DFT results

Formula	Symmetry	Method	Wavelength of the dip in reflectivity [nm]	dip reflectance [%]
hexagonal BaGaSi	P6_3/mmc, hexagonal	r2SCAN meta-GGA	700	34
tetragonal MgIr2Si	P4/mmm, tetragonal	r2SCAN meta-GGA	460	42
monoclinic La6BiSe5	C2/m, monoclinic	r²SCAN+rVV10	650	13
Pt2RhIn	I-4m2	r2SCAN meta-GGA	720	58
hexagonal Mg3PdIn3	P6_3/mmc, hexagonal	r2SCAN meta-GGA	630	74
tetragonal V2FeCo	P4/mmm, tetragonal	r2SCAN meta-GGA	600	53
tetragonal YIrPdGe2	I-4m2, tetragonal	r2SCAN meta-GGA	390	35
tetragonal La2Zn3InGa4	P-4m2, tetragonal	r2SCAN meta-GGA	500	56
rhombohedral BaMgAu4Ga2	R-3m, rhombohedral	r2SCAN meta-GGA	530	61
cubic ZrCoIrIn	F-43m, cubic	r2SCAN meta-GGA	670	40
RbAg4Cl7	Immm	r²SCAN+rVV10	520	1
hexagonal YAuGe	P-62m, hexagonal	r2SCAN meta-GGA	540	48
tetragonal Zr2SiAsS2	P-4m2, tetragonal	r2SCAN meta-GGA	660	39
rhombohedral Sr3Ca2Al9	R-3m, rhombohedral	r2SCAN meta-GGA	630	54
tetragonal YMg2Sn	P4/mmm, tetragonal	r2SCAN meta-GGA	690	50
tetragonal La2Ni2GeSi	P4mm, tetragonal	r2SCAN meta-GGA	490	40